crystal & symmetry & theory & result \\
\hline
AgPd9La2 & #123 & r²SCAN & average Bader volume of La 17.9 Å3; average Bader volume of Pd 17.7 Å3; average Bader volume of Ag 15.6 Å3 \\
(C4H6O6)(C4H4N2) & #1 & r2SCAN + spin-orbit coupling & spin splitting ΔEVB 0.00 meV; conduction-band spin splitting 0.00 meV \\
Pd2LaCaP2 & #194 & r²SCAN & enthalpy of formation -1.30 eV per atom \\
AgPd2Ba5 & #140 & r²SCAN & real relative permittivity (n² − k²) at 633 nm -6.3; dielectric loss factor ε″ at 633 nm wavelength 11 \\
MnB2 & #59 & r²SCAN & mean Bader charge on manganese atoms 0.70 e; mean Bader charge on boron atoms -0.35 e \\
Pd4Co3 & #12 & r²SCAN & free-carrier plasma frequency 5.29 eV; Fermi-surface rms average of vF 4.61 ×10⁵ m/s; ρ0λ product 10.7 ×10⁻¹⁶ Ω m²; minimum plasma frequency 4.99 eV; maximum Drude plasma frequency 5.79 eV; ρλ product along the best axis 9.10 ×10⁻¹⁶ Ω m² \\
La4AsTe2Se & #10 & r2SCAN+rVV10 & wavelength at the reflectance minimum 670 nm; reflectance R(λ_dip) 11 % \\
Sr2SbO2Se2 & #12 & r²SCAN & nearest-neighbour bond length d(Sb–O) 2.06 angstrom; nearest-neighbour bond length d(Sr–O) 2.42 angstrom; nearest-neighbour bond length d(Sb–Se) 2.82 angstrom \\
PdCdK2O4 & #10 & r²SCAN & formation energy relative to the convex hull 25 meV atom⁻¹; cohesive energy Ec 3.42 eV per atom; density ρ 5.36 g/cm³ \\
CuSe4S2Br2 & #2 & r2SCAN+rVV10 & formation energy relative to the convex hull 33 meV atom⁻¹; cohesive energy Ec 2.78 eV per atom; density ρ 4.43 g/cm³ \\
Mg3Rh4Ga & R-3m & r²SCAN & partial DOS of Rh 4d states at EF per eV and Rh atom 0.49; partial DOS of Ga 4s states at EF per eV and Ga atom 0.045; partial DOS of Ga 4p states at EF per eV and Ga atom 0.35 \\
Al4HfSc5 & #123 & r²SCAN & lightness (L*) 79; redness (a*) 0.00; b* (CIELAB color) 2; metric chroma C*ab 2 \\